Computed values

compound; symmetry; system; method; remark; result
wurtzite GeC; P63mc, no. 186; wurtzite starting geometry; WC; -; calculated band gap 2.32 eV
O6 Pb1 Sn1 Ti2; P4/mmm, no. 123; -; GGA-PBEsol; -; directional harmonic mean hole mass ⟨1/m_h*⟩⁻¹ 0.340 m0
Ruddlesden-Popper Ba2PbO4; I4/mmm, no. 139; [001], [110] shear strain component = +5.4%; PET-OMAD-S (machine-learned potential); -; "energy relative to the unstrained structure 6.051 meV/atom; shear component of the stress tensor 2.077 GPa"
La1 Sb2 Zn1; P4/nmm, no. 129; -; LDA; -; lowest ω_opt(Γ) (< 0 if imaginary) 56.19 cm^-1
Au1 Cl2 Cu1; P4/mmm, no. 123; at the lattice parameters of AgCuCl2; GGA-PBE; -; calculated band gap 0.00 eV
FeAuGa2; P4/mmm; -; GGA-PBE; doubtful: it includes the strain energy of another functional's geometry; ΔH_f -0.03 eV/atom
Ba3 Ga1 O7 P1; P63mc, no. 186; -; PBE0@PBE; -; calculated smallest valence-to-conduction band gap at the same k-point 5.663 eV
Hf1 O6 Sr1 Ti2; R32, no. 155; -; r²SCAN; -; magnetic moment per atom 0.19 μB per atom
ScInN2; P4/mmm; at 3 GPa; GGA-PBE; -; mean atomic volume 12.1 Å³/atom
NaMnBi; P4/nmm; -; r²SCAN; -; mean atomic volume 26.2 Å³/atom
Cl2 O1 Sr2; Cmmm, no. 65; -; r²SCAN; -; ΔH_f -2.75 eV/atom
TaNbW2O8; Pm; -; WC; -; density of states within about 0.4 eV of the Fermi energy 0.392 states/eV per atom
Sb4 Se3 Te3; Pmn21, no. 31; biaxial ε_∥ = -1%, (010) plane; PET-MAD-S 1.6+D3(BJ) (machine-learned potential); -; mean atomic volume 30.3 Å³/atom
C2 Hf1 Nb1; P4/mmm, no. 123; -; GGA-PBE; -; "a-axis lattice constant 3.227 angstrom; c-axis length 4.553 angstrom; crystallographic density D_x 10.35 g cm⁻³; average distance from each atom to its closest neighbor 2.276 angstrom; d_min(C–first shell) 2.276 angstrom; longest center-to-vertex distance in the C coordination polyhedron 2.282 angstrom"
Mo1 Se4 W1; -; two-dimensional (2D) nanosheet; r²SCAN; doubtful: it includes the strain energy of another functional's geometry; ΔH_f -0.57 eV/atom
Al1 C1 O1 Tl1; P63mc, no. 186; -; GGA-PBEsol; doubtful: the cell is unstable against strain in DFT; "elastic constant C11 91.19 GPa; elastic constant C12 223.5 GPa; elastic constant C13 75.64 GPa; elastic constant C33 273.7 GPa; elastic constant C44 4.31 GPa"